Calculated properties

Crystal	Symmetry	System	Method	Remark	Result
ordered V₃W₀.₅Mo₀.₅	Amm2	neutral v_Mo center, 32-atom host supercell, chemical potentials taken from the elemental phases	r2SCAN meta-GGA	-	formation enthalpy 3.6 eV
Al₃Zn₂(112̄0)	P3̄m1	9.8-Å-thick slab	r2SCAN meta-GGA	-	surface energy γ 0.9 J/m2
AlGa₄La	Cmcm	-	SG4	-	DOS within ~0.4 eV of EF 0.449 states/eV per atom
V₂Nb₂C₃	C2/m	-	optB88-vdW	-	DOS within ~0.4 eV of EF 0.514 states/eV per atom
ordered AlP₀.₅As₀.₅	Pca2₁	-	PET-OMat-S (machine-learned potential)	-	bulk elastic modulus 72 GPa
InHf₂N	R3m	-	r2SCAN meta-GGA	-	a-axis lattice constant 3.228 Å; lattice parameter c 22.30 Å
RhV₇	I4/mmm	Mo_V center (next to 1 Rh and 13 V), 1/28 substitution	DFT (PBEsol)	-	DOS within ~0.4 eV of EF 0.932 states/eV per atom
Zn₄AgCa	F4̄3m	neutral Ca_Ag center, periodic cell with 24 atoms	DFT (PBEsol)	-	DOS within ~0.4 eV of EF 0.374 states/eV per atom
TiFe₃Bi₃PbO₁₂	P1	-	DFT (PBEsol)	not the ground state	calculated E_gap (HOMO-LUMO) 0.082 eV
Rh₄YSm₃	Im3̄m	-	HSE06 hybrid DFT	-	net spin moment 2.1 μ_B/atom
Nb₂ZrN(100)	P4/nmm	9.8-Å-thick slab	r2SCAN meta-GGA	-	average distance from each atom to its closest neighbor 2.293 Å; slab thickness d between the centres of the outermost atoms 8.293 Å; shortest interatomic distance d_min 1.952 Å
Sc5N4	R-3m	neutral N vacancy (site 1 of 2), 36-atom cell	DFT (PBEsol)	-	DOS within ~0.4 eV of EF 0.362 states/eV per atom